DFT results

| Compound | Space group | System | Functional | Remark | Result |
|---|---|---|---|---|---|
| gas-phase reaction CF3I → CF2I + F | - | - | ωB97M-V//PBE0-D3(BJ) | - | enthalpy of bond dissociation at 298 K 502.6 kJ/mol; reaction free energy at 298 K and 1 bar 455 kJ/mol; reaction free energy at 500 K and 1 bar 423 kJ/mol; reaction free energy at 700 K and 1 bar 390 kJ/mol |
| P21/c ZrO2 co-doped with 3.12% Y and 3.12% Sc on the cation sublattice, charge-compensated by vacancies on 1.56% of O sites | - | stress-free, one quasi-random Zr30YScO63 cell | r2SCAN+rVV10 | - | direction-averaged clamped-strain static permittivity 19.4; lowest eigenvalue of the clamped static dielectric tensor 16.2; median principal value of the static relative permittivity tensor, constant strain 20.3; largest principal static dielectric constant at fixed strain 21.8 |
| molybdenum (Mo) | Im-3m | bound vacancy–argon pair, Ar next to 14 Mo | PBEsol on rescaled r2SCAN geometries | not checked against measurements | binding energy of interstitial argon to the vacancy excluding ZPE (positive for attraction) 7.41 eV; vacancy trap binding energy for the argon interstitial (attraction positive, r2SCAN ZPVE included) 7.46 eV |
| OH-terminated α-cristobalite SiO2(101) with 4.9 single Si-OH groups per nm² | - | band of the rock of CH3 bonded to N (the 2nd highest in wavenumber of 4 such; one mode per cell) at the reacting site after the step O-H* + SiMe2(NMe2)2 → O-SiMe2(NMe2)* + HNMe2, 1.6 nm² cell | PBEsol | such values missed their lab check in r2SCAN+rVV10; the product may have lower forms | harmonic vibrational frequency 1168 1/cm |
| self-trapped holes (a peroxide at charge +2) in amorphous InGaZnO4 of low density (5.53 g/cm³) | - | on atoms within a few Å of an O site at the top of the valence band, originally bonded to Ga at 1.82 Å, Zn at 2.03 Å, In at 2.05 Å | HSE06 | a learned potential made the glass; not checked against measurements, and a related check on crystals missed; one site in one model | E_c − ε(0/2+) 1.53 eV; ε(0/2+) − E_v 1.07 eV |
| B2 LuMg | Pm-3m | r2SCAN structure | r2SCAN + spin-orbit coupling | - | ballistic conductance per unit area across the (001) plane 0.634 ×10¹⁵ S/m²; ballistic conductance per unit area across the (110) plane 0.689 ×10¹⁵ S/m²; ballistic conductance per unit area across the (111) plane 0.671 ×10¹⁵ S/m² |
| ZrAu3 | Pmmn | with the a axis shorter than b | r2SCAN + Boltzmann transport | this method missed its lab check | a-axis phonon-limited resistivity at 373 K 41.0 μΩ-cm; phonon-limited electrical resistivity along b at 373 K 25.5 μΩ-cm; ρ_c(373 K), phonon-limited 53.9 μΩ-cm; phonon-limited electrical resistivity at 373 K, averaged over directions 36.5 μΩ-cm |
| isolated neutral Mg–La atom pair | - | lowest electronic state found, positive if the La end is positive | scalar-relativistic r2SCAN | - | dipole moment at R = 2 Å 4.54 D; dipole moment at R = 2.2 Å 4.46 D; dipole moment at R = 2.4 Å 2.51 D; dipole moment at R = 2.6 Å 1.32 D; dipole moment at R = 2.8 Å 1.04 D |
| m-hafnium dioxide | - | point defect As_Hf, charge -2, spin 1/2, about C1 symmetry, nucleus: Hf with 7 O at 1.96 to 2.27 Å, 3.29 Å from the atom with the most spin | DD-PBE0 on HSE06 geometries | this charge is never the stable one | Voronoi spin population of the atom 0.004 electrons |
| amorphous In-Ga-Zn oxide (In:Ga:Zn = 2:3:1) | - | O atom (neighbours Ga at 1.85 Å (which has 4 O), Ga at 1.91 Å (4 O), In at 2.29 Å (5 O); 1.82 Å from the defect) at an O vacancy (charge +2; the missing O was bonded to 1 In, 2 Ga and 1 Zn; nearest metals Ga at 1.9 Å, Ga at 2.2 Å, Zn at 2.3 Å, In at 2.7 Å and Ga at 3.0 Å) | HSE06 on r2SCAN geometries | such values missed their lab check; a learned potential made the glass | C_Q (e²qQ/h) of ¹⁷O 5.13 MHz; electric-field-gradient (EFG) asymmetry η 0.06 |
| clean C54-TiSi2(001) surface | - | reaction [C4H9S]* + Hf(NMe2)4 → NMe2* + [C4H9S]Hf(NMe2)3 (Hf(NMe2)4 = tetrakis(dimethylamido)hafnium) at a full inhibitor layer of butanethiol (bound by BuSH → C4H9S* + H*; 5.1 per nm²), less one molecule per cell,, 1.57 nm² cell | optB88-vdW//r2SCAN+rVV10 | not checked against measurements; from a constrained structure, not a true saddle; the slab has a lower form; the true top may be higher | transition-state energy referenced to the reactants at infinite separation 1.43 eV; transition-state energy relative to the adsorbed state 2.34 eV |
| substitutional Ti at the Hf site in an amorphous HfO2 stack between TiN(001) electrodes with 5.2 extra O/nm² | - | 2.6 Å from the electrode's outer plane at interface 1, at a site bonded to 1 N + 7 O, 8.6×10¹³ per cm² | LAK | one site in one model | ΔN_Bader of the electrode due to the defect (positive for electrons gained) -0.03; net atomic charge of Ti from Bader analysis 2.36 e |